Calculated properties

1. gaseous AlMe3(AsH3), name: (arsine)trimethylaluminium: ωB97X-D3(BJ) Al-C distance (center to ligand) 1.971 Å, Al-As distance 2.653 Å, As-Al-C angle 97 degrees, C-Al-C angle 118 degrees
2. fluorinated wurtzite ZnO (10-10) surface with an F coverage of 11.9 nm⁻², reaction Zn* + 2 F* + C2H6(g) → Zn vacancy + ZnF(C2H5)(g) + HF(g) at a top Zn atom (originally bonded to 4 F and 1 O), 1.34 nm² supercell: r2SCAN+rVV10 (remark: this method missed its lab check on which materials etch; the surface is metastable, as it has a lower form) overall reaction energy per atom removed 3.48 eV
3. Si–N bond cleavage in Si(OSiH<sub>3</sub>)<sub>2</sub>(NH<sub>2</sub>)-NHSiH<sub>3</sub> (silicon oxynitride cluster model) via acid hydrolysis with H<sub>3</sub>O⁺ in water, 3 additional explicit water molecules, 1 M etchant, associative mechanism: PBE0-D3(BJ)/SMD//B3LYP-D4 (remark: this method missed its lab check; the change with temperature is unreliable; ωB97M-V's Si-N barriers are far below those from measured etch rates) log10 of the Eyring rate per bond in s⁻¹ (80 °C, 1 mol/L of etchant) 6.9, log10 of the Eyring rate per bond in s⁻¹ (160 °C, 1 mol/L of etchant) 6.1
4. gaseous Os(OH), name: hydroxoosmium: binary-encounter-Bethe (BEB) theory on Hartree-Fock orbitals with an ωB97M-V threshold (remark: not checked against measurements; its ionization threshold is unsure; Hartree-Fock's electronic state may differ from DFT's) total electron-impact ionization cross section at 10 eV 0.276 Å², total electron-impact ionization cross section at 12 eV 0.831 Å², total electron-impact ionization cross section at 15 eV 1.86 Å², total electron-impact ionization cross section at 20 eV 3.50 Å², total electron-impact ionization cross section at 30 eV 5.63 Å², total electron-impact ionization cross section at 50 eV 7.19 Å²
5. Mo<sub>5</sub>Si<sub>3</sub> (space group I4/mcm), stoichiometric composition: PBEsol + transition-state theory with r2SCAN vibrations (remark: the same calculation in r2SCAN missed its lab check on diffusion in compounds; a lower path may exist) Arrhenius activation energy at 300 °C of the net-transport (not tracer) diffusivity of Si (in the basal plane) 5.66 eV, log10 of the net-transport (not tracer) diffusivity of Si in cm²/s at 100 °C (in the basal plane) -75.7, log10 of the net-transport (not tracer) diffusivity of Si in cm²/s at 300 °C (in the basal plane) -49.1, log10 of the net-transport (not tracer) diffusivity of Si in cm²/s at 400 °C (in the basal plane) -41.7
6. OH-terminated amorphous SiO<sub>2</sub> (4.1 OH nm⁻²), reaction [C4H12NSi]* + Mo(C6H6)2 → [C4H12NSi]Mo(C6H6)* + C6H6 at a full inhibitor layer of bis(dimethylamino)dimethylsilane (bound by SiMe2(NMe2)2 + H* → SiC4H12N* + C2H7N; 2.1 per nm²), less one molecule per cell,, surface cell area 1.45 nm²: r2SCAN+rVV10 (remark: not checked against measurements; from a constrained structure, not a true saddle; one patch of a glass that a learned potential made; the reference layer relaxed to a lower form; the slab has a lower form) activation barrier (from the adsorbed state) 2.66 eV
7. beta-Si<sub>3</sub>N<sub>4</sub> (space group P6<sub>3</sub>/m), defect pair of an interstitial O atom and a vacant Si site, charge -3, spin 1/2, about Cs symmetry, nucleus: Si with 4 N at 1.72 to 1.74 Å, 4.1 Å from the atom with the most spin, mean of 2 alike: DD-PBE0 on HSE06 geometries net spin on the atom (in its Voronoi cell) 0.001 electrons
8. indium gallium oxide (amorphous, 1 In per 1 Ga), O atom (bonded to 1 In and 2 Ga at 1.82 to 2.19 Å), pristine structure from quench run 2: r2SCAN with semicore states (remark: such values missed their lab check; a learned potential made the glass) quadrupole coupling C_Q of ¹⁷O 4.94 MHz